DFT results

When the Wulff shape of θ (C2/m) Al2O3 (bare, built from the faces (-201), (001), (010), (100)) is calculated with r²SCAN+rVV10 (remark: not checked against measurements), the area share of the (100) faces is 46 %, the area share of the (001) faces is 9 %, the area share of the (-201) faces is 23 % and the area share of the (010) faces is 23 %.